compound	case	functional	carbon-hydrogen distance in the activated complex (bond being broken) [Å]	absolute value of the transition-state imaginary frequency, frozen slab [cm^-1]	total net Bader charge of the adsorbed species in the TS geometry [e]	zero-point vibrational energy correction to the forward reaction barrier [eV]
the reaction CH3CH2OH* → CH2CH2OH* + H* on Ru(0001) precovered with 2.0 CH2CHCHCH2 per nm²	1.02 nm² cell	rev-vdW-DF2	1.50	951	-0.20	-0.15